DFT results

## NiAs-type CuSn
LDA results
remark: doubtful
mean magnitude of the group velocity on the Fermi surface: 9.346 10⁵ m/s

## CsIn (Fd-3m)
PBEsol results
mean magnitude of the group velocity on the Fermi surface: 3.370 10⁵ m/s
G_Hill: 10.62 GPa
Hill Young's modulus EH: 26.25 GPa
stiffness matrix element C11: 31.41 GPa
stiffness matrix element C12: 9.13 GPa
stiffness matrix element C44: 10.28 GPa

## N2TiZr (P-6m2)
r2SCAN results
remark: doubtful
mean magnitude of the group velocity on the Fermi surface: 4.190 10⁵ m/s

## B2 CuPd
PBE results
mean magnitude of the group velocity on the Fermi surface: 3.588 10⁵ m/s
polarization-averaged intraband plasma energy: 5.693 eV
direction-averaged ρλ: 9.751 10⁻¹⁶ Ω m²

## Al2CuRh (P3m1), in the unit cell of AgCuAl2
WC results
mean magnitude of the group velocity on the Fermi surface: 5.376 10⁵ m/s

## hexagonal close-packed magnesium
LDA results
remark: doubtful
mean magnitude of the group velocity on the Fermi surface: 9.292 10⁵ m/s

## hexagonal close-packed osmium
r2SCAN results
remark: doubtful
mean magnitude of the group velocity on the Fermi surface: 8.195 10⁵ m/s

## IrNb (Pmma), in the unit cell of WIr
LDA results
remark: doubtful
mean magnitude of the group velocity on the Fermi surface: 4.558 10⁵ m/s

## L10 NiCu (P4/mmm)
MS2 results
mean magnitude of the group velocity on the Fermi surface: 3.481 10⁵ m/s

## Cu2TaTi (P-6m2)
PBE results
remark: doubtful
mean magnitude of the group velocity on the Fermi surface: 2.491 10⁵ m/s

## L11 CuPt (R-3m), under an applied pressure of 10 GPa
PBE results
mean magnitude of the group velocity on the Fermi surface: 7.864 10⁵ m/s
polarization-averaged intraband plasma energy: 7.292 eV
ab-plane unscreened plasma frequency: 8.156 eV
direction-averaged ρλ: 7.892 10⁻¹⁶ Ω m²
basal-plane resistivity scaling figure of merit (ρ0λ): 6.443 10⁻¹⁶ Ω m²
product of resistivity and electron mean free path along the c direction: 14.35 10⁻¹⁶ Ω m²

## hcp zinc (P63/mmc), ε_biax = +2.4% in the (0001) plane
PBEsol+D3(BJ) results
remark: doubtful
mean magnitude of the group velocity on the Fermi surface: 11.93 10⁵ m/s